We ran r²SCAN+rVV10 on BeSnSb$_{2}$(101) surface (space group I-42d) (terminated by a half-occupied layer of Sb over Sn) and found that its tensile surface stress averaged over directions is 1.4 N/m.
We ran r²SCAN on the (111) surface of NbRh2Cu (space group P4/mmm) (ending in NbRh2Cu over NbRh2Cu) and found that its tensile surface stress averaged over directions is 2.8 N/m.
We ran r²SCAN on the (001) surface of LaEr3S6 (space group P21/m) (ending in S over ErS) (remark: 4f levels left out) and found that its tensile surface stress averaged over directions is 0.5 N/m.
We ran r²SCAN on full-Heusler Co$_{2}$MnSi(110) surface (terminated by Co$_{2}$MnSi over Co$_{2}$MnSi) and found that its tensile surface stress averaged over directions is 1.9 N/m.
We ran r²SCAN on the (113) surface of La2IrIn8 (space group P4/mmm) (ending in 2 In over LaIn) and found that its tensile surface stress averaged over directions is 0.9 N/m.
When CaIr$_{2}$B$_{2}$(010) surface (space group Fddd) (terminated by B over CaIr$_{2}$) is calculated with r²SCAN, the tensile surface stress averaged over directions is 2.4 N/m.
We ran r²SCAN on the (11-2) surface of YMgAu4 (space group C2/m) (ending in YMgAu4 over YMgAu4) and found that its tensile surface stress averaged over directions is 1.5 N/m.
When NbNiP$_{2}$(100) surface (space group Pnma) (terminated by P over P and NbNi) is calculated with r²SCAN, the tensile surface stress averaged over directions is 2.3 N/m.